Computed values

We ran r2SCAN on the TaNiSn (100) surface in F-43m (spin polarization neglected) and found that its surface energy γ is 1.58 J/m². When CsFeO2 in P4_2/mnm is calculated with r²SCAN+U, the net spin moment is 0.00 Bohr magnetons per atom. When HfRuTaO7 in Immm is calculated with r²SCAN+rVV10, the crystallographic density Dx is 7.45 g cm⁻³, the energy relative to the most stable decomposition products is 148 meV per atom, the cohesive energy per atom is 6.65 eV/atom and the Fermi-level density of states is 0.15 per eV per atom. When Mn3Ru2O10 in P4_2/mnm is calculated with r²SCAN+U, the maximum local moment m_max is 2.96 μ_B, the μ_0M_s is 0.00 T and the magnitude of the spin polarisation P at the Fermi energy is 0.00 %. We ran r2SCAN on BaGeO2(SO4) in P2_1/c and found that its ΔHf is -2.16 eV/atom. We ran r2SCAN on VZn in Cmmm and found that its calculated bandgap energy is 0.00 eV. When MgAl2O4 in R3m is calculated with r2SCAN, the ΔHf is -3.08 eV/atom. Experiment gives MgAl2O4 (spinel, Fd-3m) a formation enthalpy of -549.5 kcal/mol (298.15 K, activity-corrected Al-Mg melt equilibrium). We ran r²SCAN+rVV10 on YMnAsTe in Pmmn and found that its V/N is 24.9 Å³ per atom.